First-principles data

r²SCAN+rVV10 run on pirquitasite (Ag2ZnSnS4) (I-4) finished: bulk modulus = 65 GPa
r²SCAN+rVV10 run on cinnabar (HgS) (P3221) finished: bulk modulus = 25 GPa [experiment: bulk modulus = 19.4 GPa (cinnabar, diamond-anvil powder XRD)]
r2SCAN run on NaLiN2 (Pnma) finished: bulk modulus = 52 GPa
r²SCAN+rVV10 run on monoclinic Pt2SnSb2Te (P21) finished: bulk modulus = 118 GPa
PBEsol run on tetragonal LiTi4N4 (I4/m) finished: bulk modulus = 188 GPa
r2SCAN run on Pd4BH3 (Pbam) finished: bulk modulus = 140 GPa
r2SCAN run on triclinic Ba3NbO6 (P1) finished: bulk modulus = 83 GPa
r²SCAN+rVV10 run on SrY2Te4 (P2/m) finished: bulk modulus = 35 GPa
r²SCAN+rVV10 run on cubic In4Ge4O13F (F-43m) finished: bulk modulus = 215 GPa
r2SCAN run on cubic Ca6Sn2NF (Fm-3m) finished: bulk modulus = 50 GPa
r²SCAN+U+rVV10 run on rhombohedral CoAlO3 (R-3) finished: bulk modulus = 268 GPa
r²SCAN+rVV10 run on triclinic NH4In8(PH4)I10 (P1) finished: bulk modulus = 15 GPa
r2SCAN run on cubic Ca3CdO4 (Pm-3m) finished: bulk modulus = 123 GPa
r²SCAN+rVV10 run on rutile-type TaO2 finished: bulk modulus = 275 GPa
r2SCAN run on tetragonal LiLa2Lu5Pd4 (P4/mmm) finished: bulk modulus = 52 GPa
r2SCAN run on LiAlW2Si3N8 (Cm) finished: bulk modulus = 153 GPa